Within MACE-MPA-0 (machine-learned potential), cubic NbHf₃O₈ (Pm3̄m, #221) is found to have a Hill-averaged shear modulus GH of 104.4 GPa, a Young's modulus (Voigt–Reuss–Hill average) of 276.6 GPa, an elastic stiffness c11 of 580.4 GPa, an elastic stiffness c12 of 105.2 GPa, an elastic stiffness c44 of 55.72 GPa and a Voigt-Reuss-Hill Poisson ratio ν_VRH of 0.325.
Within PBE+D3(BJ), hexagonal AlB₂N₂P (P6̄m2, #187) (at 3 GPa) is found to have an average volume per atom of 11.9 Å3/atom.
trigonal PtSnS₄ (P3m1, #156) was studied in GLLB-SC, where its harmonic mean of the directional hole effective masses equals 1.042 m_e.
C3Si (P-4m2) (+1% biaxial strain in the (001) plane) was studied in GGA-PBEsol, where its average volume per atom equals 8.1 Å3/atom.
Within r²SCAN, trigonal ordered Sn₀.₂₅Si₀.₇₅ (P3m1, #156) (+3.6% axial strain in the [11̄00] direction) is found to have a lowest Γ-point phonon frequency excluding acoustic modes (imaginary reported as negative) of 74.50 cm-1.
Within GGA-PBE, Y2CoGa8 (P4/mmm) (+2% uniaxial strain along [001]) is found to have a unit-cell edge length a of 4.226 Å, a unit-cell edge length c of 11.37 Å, a density of 6.496 g cm⁻³, an average distance from each atom to its closest neighbor of 2.759 Å, a shortest Ga nearest-neighbour distance of 2.484 Å and a maximum first-shell bond length around gallium of 3.067 Å. When unstrained Y2CoGa8 (Ho2CoGa8 type, P4/mmm) is measured, a = 4.226, c = 11.04 Å.
rhombohedral NaAsF₆ (R3̄, #148) was studied in r2SCAN+rVV10+SOC, where its effective mass of electrons equals 0.77 m_e.
trigonal W₄V₃N₇ (P3m1, #156) (+1.6% axial strain in the [0001] direction) was studied in revTPSS, where its N(E) within ~0.4 eV of EF equals 0.436 states/eV per atom.
rhombohedral ordered Sn₀.₄Ge₀.₂Si₀.₄ (R3m, #160) was studied in PET-MAD-S 1.6 (machine-learned potential) (remark: without LO-TO splitting), where its top zone-centre optical mode equals 379 cm-1.
tetragonal In₂Pt₈Se (P4/mmm, #123) was studied in AM05 (remark: doubtful: it includes the strain energy of another functional's geometry), where its formation energy from the elements equals -0.25 eV/atom.
anti-CdCl2-type Cs₂O was studied in DFT-LDA, where its calculated band gap Eg equals 0.80 eV. In the lab, it shows a band gap of 2.0 eV (approximate).
tetragonal Au₂Mn (I4/mmm, #139) (at 15 GPa) was studied in r²SCAN, where its net magnetic moment μ equals 1.35 μB per atom. In experiments on Au2Mn (tetragonal, I4/mmm) at ambient pressure, the saturation moment per atom is 1.13 μB (in a saturating field, field-induced ferromagnetic state, fields up to 300 kOe, pulsed-field magnetization).
Within r2SCAN+rVV10, trigonal SnTaSe₄ (P3̄m1, #164) (at the lattice parameters of VSnSe₄) is found to have a N(E) within ~0.2 eV of EF of 0.321 states/eV per atom.
orthorhombic NiZrSi₂ (Pmn2₁, #31) was studied in GGA-PBE, where its average volume per atom equals 14.5 Å3/atom.
Within SevenNet-l3i5+D3(BJ) (machine-learned potential), monoclinic Ag₇LiO₄ (C2/m, #12) (+1.5% equibiaxial strain in (100)) (remark: doubtful: it relaxed to a cell whose proportions differ from the given one's by over 8%) is found to have an average volume per atom of 17.2 Å3/atom.
Within PBE0@PBE, cubic CSiO₄ (F4̄3m, #216) is found to have a calculated Eg (direct) of 8.354 eV.
Within PET-OMAD-S (machine-learned potential), trigonal ordered Cd₀.₅Hg₀.₅Se (P3m1, #156) (-1.2% axial strain in the [11̄00] direction) is found to have a strain-induced change in total energy of 0.445 meV per atom and a stress along the uniaxial loading direction (positive for tension) of -0.426 GPa.
monoclinic GaMo₄Se₄S₄ (Cm, #8) was studied in GGA-PBEsol, where its formation energy from the elements equals -0.72 eV/atom.
orthorhombic NiPtFeMn (Pmmm, #47) (-1.2% equibiaxial strain in (001)) was studied in DFT-LDA, where its N(E) within ~0.4 eV of EF equals 1.136 states/eV per atom, its maximum site-projected spin moment equals 2.629 μ_B, its strain-induced change in total energy equals 3.589 meV per atom and its average in-plane stress (σxx + σyy)/2 (tensile > 0) equals -4.057 GPa.
Within GGA-PBE, tetragonal ordered Ga₀.₂Sc₀.₈N (I4/m, #87) is found to have a calculated band gap Eg of 0.60 eV.
Within r²SCAN, trigonal WTiN₂ (P3m1, #156) is found to have an average volume per atom of 10.0 Å3/atom.
Within r2SCAN+D4, BiSe (P21/c) (remark: doubtful: it includes the strain energy of another functional's geometry) is found to have a formation energy from the elements of -0.21 eV/atom. Experiment gives BiSe (P-3m1) a formation enthalpy of -44 kJ/mol, or -0.228 eV/atom (298.15 K, solution calorimetry).
MnP-type FeAs ((010) biaxial strain, ε∥ = +2.4%, ε⊥ = 0) was studied in r²SCAN (remark: doubtful), where its N(E) within ~0.2 eV of EF equals 0.112 states/eV per atom.
Within GGA-PBE, orthorhombic ordered Ge₀.₄Si₀.₆ (Imm2, #44) is found to have a Hill-averaged shear modulus GH of 56.97 GPa and a Young's modulus (Voigt–Reuss–Hill average) of 137.1 GPa.
rhombohedral Hf₃MoN₄ (R3̄m, #166) (at 1.5 GPa) was studied in vdW-DF-cx, where its N(E) within ~0.2 eV of EF equals 0.410 states/eV per atom.
Within GGA-PBE, Ga2Cu (P-3m1) (on the lattice of Al2Cu) is found to have a N(E) within ~0.2 eV of EF of 0.280 states/eV per atom, an average Fermi velocity of 10.26 10⁵ m/s, a direction-averaged ωp of 8.793 eV, an ωp (basal plane) of 9.687 eV, a free-carrier plasma energy in the c direction of 6.653 eV and a product of resistivity and electron mean free path, averaged over directions of 8.319 10⁻¹⁶ Ω m².
baddeleyite-type TiO₂ (at 12 GPa) was studied in HSE, where its calculated Eg (direct) equals 3.878 eV. In the lab, TiO2 (anatase, I41/amd) at ambient pressure shows a smallest direct gap of 3.5 eV.
hexagonal ReMo₂WS₈ (P6̄m2, #187) (+3% axial strain in the [112̄0] direction) was studied in PW91, where its N(E) within ~0.4 eV of EF equals 0.262 states/eV per atom.
Within GGA-PBE, rhombohedral GaInMnO₄ (R3m, #160) (remark: not the ground state) is found to have a density of 5.756 g cm⁻³, an average distance from each atom to its closest neighbor of 2.030 Å, a unit-cell edge length a of 3.389 Å, a unit-cell edge length c of 26.40 Å and a ⟨d⟩ from the Mn site to its 5 NNs of 2.155 Å.
tetragonal ordered Ge₀.₁₂₅Si₀.₈₇₅ (P4̄m2, #115) was studied in DFT-LDA (remark: doubtful), where its effective mass of electrons equals 0.36 m_e.
orthorhombic BiIn₂Al₂As₂Sb (Pmm2, #25) (-1% axial strain in the [010] direction) was studied in PBE+D3, where its average volume per atom equals 29.4 Å3/atom.
Within r²SCAN, orthorhombic Co₂Fe₂Mn (Fmmm, #69) (-3% equibiaxial strain in (001)) is found to have a net magnetic moment μ of 2.08 μB per atom.